- NbMoB in Cmcm, face: (0 1 0): r²SCAN contribution of {010} to the surface area of the equilibrium crystal shape (ECS) 0.0 %